tetragonal NaFeP (space group P4/nmm) by r2SCAN+rVV10 → calculated energy gap 0.0 eV
orthorhombic BaCu2Al3 (space group Cmcm), neutral Cu vacancy, 24-atom cell, from the pure elements by r2SCAN+SOC (remark: doubtful: it includes the strain energy of another functional's geometry) → ΔEf 1.6 eV
Sc2Zn3Si (space group Fmmm), neutral Si vacancy, 36-atom cell by r2SCAN meta-GGA → density of states within about 0.4 eV of the Fermi energy 0.537 states/eV per atom
Pt7AlGe2 (space group I4/mmm) by DFT (PBEsol) → elastic tensor component C33 246.8 GPa, elastic tensor component C44 70.48 GPa, Poisson's ratio (Hill) 0.372, isotropic aggregate VP 4.306 km/s, polycrystalline shear wave velocity 1.945 km/s, elastic Debye temperature θD 261.0 K
Ga3Al2N3P2 (space group R3m), (11-20) surface, 5.1 Å film by r2SCAN+SOC → electron affinity χ 4.1 eV
Sr2CaYMg8Pt4 (space group Cm) by optPBE-vdW (remark: doubtful: it includes the strain energy of another functional's geometry) → ΔE_mix vs. Amm2 SrCaMg4Pt2 and Amm2 SrYMg4Pt2 0.903 meV atom⁻¹
Rb4NiO4 (space group C2/m) by vdW-DF → magnetic moment 0.2 μ_B/atom
tetragonal Rb2CaMgSb2 (space group P-4m2), neutral Sb vacancy, 24-atom cell by r2SCAN+D3(BJ)-ATM (remark: doubtful) → net spin magnetization integrated over the cell 0.333 μ_B, maximum atom-resolved spin moment 0.048 μ_B